At the transition-state theory with Eckart tunneling on ωB97M-V//ωB97X-D3(BJ) level, the gas-phase silylation NbBr5 + SiH2Cl2 → Nb(SiHCl2)Br4 + HBr (remark: not checked against measurements) shows a log₁₀ of the second-order rate constant (cm³ molecule⁻¹ s⁻¹) in the infinite-pressure limit at 100 °C of -32.2, a log₁₀ of the second-order rate constant (cm³ molecule⁻¹ s⁻¹) in the infinite-pressure limit at 200 °C of -28.6, a log₁₀ of the second-order rate constant (cm³ molecule⁻¹ s⁻¹) in the infinite-pressure limit at 300 °C of -26.2 and a log₁₀ of the second-order rate constant (cm³ molecule⁻¹ s⁻¹) in the infinite-pressure limit at 400 °C of -24.5.
At the transition-state theory with Eckart tunneling on PBE0-D3(BJ)//ωB97X-D3(BJ) level, the protonolysis reaction Ga(C2H5)(CH3O)2(g) + CH3OH(g) → Ga(CH3O)3(g) + C2H6(g) (remark: the same calculation in ωB97M-V missed its lab check on rates) shows a log₁₀ of the second-order rate constant (cm³ molecule⁻¹ s⁻¹) in the infinite-pressure limit at 100 °C of -22.2, a log₁₀ of the second-order rate constant (cm³ molecule⁻¹ s⁻¹) in the infinite-pressure limit at 200 °C of -20.7, a log₁₀ of the second-order rate constant (cm³ molecule⁻¹ s⁻¹) in the infinite-pressure limit at 300 °C of -19.7 and a log₁₀ of the second-order rate constant (cm³ molecule⁻¹ s⁻¹) in the infinite-pressure limit at 400 °C of -18.9.
According to transition-state theory with Eckart tunneling on PBE0-D3(BJ)//ωB97X-D3(BJ), the gas-phase protolysis TaH2Cp2Cl + HCl → TaHCp2Cl2 + H2 (remark: the same calculation in ωB97M-V missed its lab check on rates) has a log₁₀ of the second-order rate constant (cm³ molecule⁻¹ s⁻¹) in the infinite-pressure limit at 100 °C of -21.7, a log₁₀ of the second-order rate constant (cm³ molecule⁻¹ s⁻¹) in the infinite-pressure limit at 200 °C of -20.0, a log₁₀ of the second-order rate constant (cm³ molecule⁻¹ s⁻¹) in the infinite-pressure limit at 300 °C of -18.8 and a log₁₀ of the second-order rate constant (cm³ molecule⁻¹ s⁻¹) in the infinite-pressure limit at 400 °C of -17.9.
At the transition-state theory with Eckart tunneling on ωB97M-V//ωB97X-D3(BJ) level, the vapor-phase ligand metathesis of SnCl4 with BBr3 giving SnBrCl3 and BBr2Cl (remark: not checked against measurements; part of the path wasn't followed, so the barrier may be higher) shows a log₁₀ of the second-order rate constant (cm³ molecule⁻¹ s⁻¹) in the infinite-pressure limit at 100 °C of -21.7, a log₁₀ of the second-order rate constant (cm³ molecule⁻¹ s⁻¹) in the infinite-pressure limit at 200 °C of -20.3, a log₁₀ of the second-order rate constant (cm³ molecule⁻¹ s⁻¹) in the infinite-pressure limit at 300 °C of -19.3 and a log₁₀ of the second-order rate constant (cm³ molecule⁻¹ s⁻¹) in the infinite-pressure limit at 400 °C of -18.6.
At the transition-state theory with Eckart tunneling on PBE0-D3(BJ)//ωB97X-D3(BJ) level, the gas-phase ligand exchange MoHCp(CO)3 + SiH3N(CH3)2 → Mo(N(CH3)2)Cp(CO)3 + SiH4 (remark: not checked against measurements; part of the path wasn't followed, so the barrier may be higher) shows a log₁₀ of the second-order rate constant (cm³ molecule⁻¹ s⁻¹) in the infinite-pressure limit at 100 °C of -49.9, a log₁₀ of the second-order rate constant (cm³ molecule⁻¹ s⁻¹) in the infinite-pressure limit at 200 °C of -42.8, a log₁₀ of the second-order rate constant (cm³ molecule⁻¹ s⁻¹) in the infinite-pressure limit at 300 °C of -38.2 and a log₁₀ of the second-order rate constant (cm³ molecule⁻¹ s⁻¹) in the infinite-pressure limit at 400 °C of -34.9.
At the transition-state theory with Eckart tunneling on ωB97M-V//ωB97X-D3(BJ) level, the gas-phase abstraction Sc(Me-amd)Cp2 + CH3 → Sc(CH3NC(CH3)NCH2)Cp2 + CH4 (Me-amd: N,N'-dimethylacetamidinate) (remark: not checked against measurements) shows a log₁₀ of the second-order rate constant (cm³ molecule⁻¹ s⁻¹) in the infinite-pressure limit at 100 °C of -18.0, a log₁₀ of the second-order rate constant (cm³ molecule⁻¹ s⁻¹) in the infinite-pressure limit at 200 °C of -17.2, a log₁₀ of the second-order rate constant (cm³ molecule⁻¹ s⁻¹) in the infinite-pressure limit at 300 °C of -16.7 and a log₁₀ of the second-order rate constant (cm³ molecule⁻¹ s⁻¹) in the infinite-pressure limit at 400 °C of -16.2.
At the transition-state theory with Eckart tunneling on PW6B95-D3(BJ)//ωB97X-D3(BJ) level, the protonolysis reaction TaCl2F3(g) + HCl(g) → TaCl3F2(g) + HF(g) (remark: the same calculation in ωB97M-V missed its lab check on rates) shows a log₁₀ of the second-order rate constant (cm³ molecule⁻¹ s⁻¹) in the infinite-pressure limit at 100 °C of -17.1, a log₁₀ of the second-order rate constant (cm³ molecule⁻¹ s⁻¹) in the infinite-pressure limit at 200 °C of -16.3, a log₁₀ of the second-order rate constant (cm³ molecule⁻¹ s⁻¹) in the infinite-pressure limit at 300 °C of -15.8 and a log₁₀ of the second-order rate constant (cm³ molecule⁻¹ s⁻¹) in the infinite-pressure limit at 400 °C of -15.4.
At the transition-state theory with Eckart tunneling on r2SCAN-D4//ωB97X-D3(BJ) level, the gas-phase ligand exchange Sc(Me-amd)Cp2 + BH3 → ScHCp2 + BH2N(C(CH3)(NCH3))(CH3) (Me-amd: N,N'-dimethylacetamidinate) (remark: not checked against measurements; the pair may be trapped as a complex) shows a log₁₀ of the second-order rate constant (cm³ molecule⁻¹ s⁻¹) in the infinite-pressure limit at 100 °C of -22.1, a log₁₀ of the second-order rate constant (cm³ molecule⁻¹ s⁻¹) in the infinite-pressure limit at 200 °C of -20.5, a log₁₀ of the second-order rate constant (cm³ molecule⁻¹ s⁻¹) in the infinite-pressure limit at 300 °C of -19.5 and a log₁₀ of the second-order rate constant (cm³ molecule⁻¹ s⁻¹) in the infinite-pressure limit at 400 °C of -18.7.
According to transition-state theory with Eckart tunneling on r2SCAN-D4//ωB97X-D3(BJ), the gas-phase protolysis Si(CH3)4 + PH3 → CH3Si(CH3)2PH2 + CH4 (remark: the same calculation in ωB97M-V missed its lab check on rates) has a log₁₀ of the second-order rate constant (cm³ molecule⁻¹ s⁻¹) in the infinite-pressure limit at 100 °C of -50.2, a log₁₀ of the second-order rate constant (cm³ molecule⁻¹ s⁻¹) in the infinite-pressure limit at 200 °C of -42.4, a log₁₀ of the second-order rate constant (cm³ molecule⁻¹ s⁻¹) in the infinite-pressure limit at 300 °C of -37.2 and a log₁₀ of the second-order rate constant (cm³ molecule⁻¹ s⁻¹) in the infinite-pressure limit at 400 °C of -33.5.
According to transition-state theory with Eckart tunneling on ωB97M-V//ωB97X-D3(BJ), the gas-phase ligand exchange Ti(N(CH3)2)3Cp + SiH2Cl2 → Ti(N(CH3)2)2CpCl + SiH2ClN(CH3)2 (remark: not checked against measurements) has a log₁₀ of the second-order rate constant (cm³ molecule⁻¹ s⁻¹) in the infinite-pressure limit at 100 °C of -21.3, a log₁₀ of the second-order rate constant (cm³ molecule⁻¹ s⁻¹) in the infinite-pressure limit at 200 °C of -20.5, a log₁₀ of the second-order rate constant (cm³ molecule⁻¹ s⁻¹) in the infinite-pressure limit at 300 °C of -20.0 and a log₁₀ of the second-order rate constant (cm³ molecule⁻¹ s⁻¹) in the infinite-pressure limit at 400 °C of -19.6.
At the transition-state theory with Eckart tunneling on ωB97M-V//ωB97X-D3(BJ) level, the gas-phase ligand exchange Ir(Me-amd)(CO)2 + Al(CH3)3 → Ir(CH3)(CO)2 + Al(Me-amd)(CH3)2 (Me-amd: N,N'-dimethylacetamidinate) (remark: not checked against measurements; one step's saddle wasn't found in DFT; overstated, as the saddle lies below the reactants; the pair may be trapped as a complex) shows a log₁₀ of the second-order rate constant (cm³ molecule⁻¹ s⁻¹) in the infinite-pressure limit at 100 °C of -13.3, a log₁₀ of the second-order rate constant (cm³ molecule⁻¹ s⁻¹) in the infinite-pressure limit at 200 °C of -13.3, a log₁₀ of the second-order rate constant (cm³ molecule⁻¹ s⁻¹) in the infinite-pressure limit at 300 °C of -13.7 and a log₁₀ of the second-order rate constant (cm³ molecule⁻¹ s⁻¹) in the infinite-pressure limit at 400 °C of -14.0.
According to transition-state theory with Eckart tunneling on r2SCAN-D4//ωB97X-D3(BJ), the protonolysis reaction Al(CH3O)(CH3)Cl(g) + CH3OH(g) → Al(CH3O)2Cl(g) + CH4(g) (remark: the same calculation in ωB97M-V missed its lab check on rates; overstated, as the saddle lies below the reactants) has a log₁₀ of the second-order rate constant (cm³ molecule⁻¹ s⁻¹) in the infinite-pressure limit at 100 °C of -10.6, a log₁₀ of the second-order rate constant (cm³ molecule⁻¹ s⁻¹) in the infinite-pressure limit at 200 °C of -11.4, a log₁₀ of the second-order rate constant (cm³ molecule⁻¹ s⁻¹) in the infinite-pressure limit at 300 °C of -12.0 and a log₁₀ of the second-order rate constant (cm³ molecule⁻¹ s⁻¹) in the infinite-pressure limit at 400 °C of -12.3.
According to transition-state theory with Eckart tunneling on r2SCAN-D4//ωB97X-D3(BJ), the gas-phase ligand exchange Ru(Me-amd)2(CO)2 + AlCl3 → Ru(Me-amd)Cl(CO)2 + Al(Me-amd)Cl2 (Me-amd: N,N'-dimethylacetamidinate) (remark: not checked against measurements; in ωB97M-V at 300 °C it's limited by collisions, so only an upper bound; overstated, as the saddle lies below the reactants; the pair may be trapped as a complex) has a log₁₀ of the second-order rate constant (cm³ molecule⁻¹ s⁻¹) in the infinite-pressure limit at 100 °C of -9.6, a log₁₀ of the second-order rate constant (cm³ molecule⁻¹ s⁻¹) in the infinite-pressure limit at 200 °C of -9.6, a log₁₀ of the second-order rate constant (cm³ molecule⁻¹ s⁻¹) in the infinite-pressure limit at 300 °C of -9.6 and a log₁₀ of the second-order rate constant (cm³ molecule⁻¹ s⁻¹) in the infinite-pressure limit at 400 °C of -9.5.
At the transition-state theory with Eckart tunneling on PW6B95-D3(BJ)//ωB97X-D3(BJ) level, the gas-phase abstraction Hf(N(CH3)2)3Cp + H → Hf(CH3NCH2)(N(CH3)2)2Cp + H2 (remark: not checked against measurements) shows a log₁₀ of the second-order rate constant (cm³ molecule⁻¹ s⁻¹) in the infinite-pressure limit at 100 °C of -10.7, a log₁₀ of the second-order rate constant (cm³ molecule⁻¹ s⁻¹) in the infinite-pressure limit at 200 °C of -10.7, a log₁₀ of the second-order rate constant (cm³ molecule⁻¹ s⁻¹) in the infinite-pressure limit at 300 °C of -10.7 and a log₁₀ of the second-order rate constant (cm³ molecule⁻¹ s⁻¹) in the infinite-pressure limit at 400 °C of -10.6.
According to transition-state theory with Eckart tunneling on PBE0-D3(BJ)//ωB97X-D3(BJ), the gas-phase protolysis Ta(N(CH3)2)5 + CH3CH(CH3)OH → Ta(CH3CH(CH3)O)(N(CH3)2)4 + HN(CH3)2 (remark: the same calculation in ωB97M-V missed its lab check on rates; overstated, as the saddle lies below the reactants) has a log₁₀ of the second-order rate constant (cm³ molecule⁻¹ s⁻¹) in the infinite-pressure limit at 100 °C of -14.7, a log₁₀ of the second-order rate constant (cm³ molecule⁻¹ s⁻¹) in the infinite-pressure limit at 200 °C of -15.2, a log₁₀ of the second-order rate constant (cm³ molecule⁻¹ s⁻¹) in the infinite-pressure limit at 300 °C of -15.5 and a log₁₀ of the second-order rate constant (cm³ molecule⁻¹ s⁻¹) in the infinite-pressure limit at 400 °C of -15.6.
At the transition-state theory with Eckart tunneling on ωB97M-V//ωB97X-D3(BJ) level, the gas-phase reaction Hf(MeCp)2(CH3)2 + SiF(OH)(OSiH3)2 → Hf(OSiF(OSiH3)2)(MeCp)(CH3)2 + MeCpH (second reactant: a molecular model of a silanol beside a fluoride; surface modeled: silica; MeCpH: 1-methylcyclopentadiene) (remark: not checked against measurements; part of the path wasn't followed, so the barrier may be higher) shows a log₁₀ of the second-order rate constant (cm³ molecule⁻¹ s⁻¹) in the infinite-pressure limit at 100 °C of -24.6, a log₁₀ of the second-order rate constant (cm³ molecule⁻¹ s⁻¹) in the infinite-pressure limit at 200 °C of -23.2, a log₁₀ of the second-order rate constant (cm³ molecule⁻¹ s⁻¹) in the infinite-pressure limit at 300 °C of -22.2 and a log₁₀ of the second-order rate constant (cm³ molecule⁻¹ s⁻¹) in the infinite-pressure limit at 400 °C of -21.5.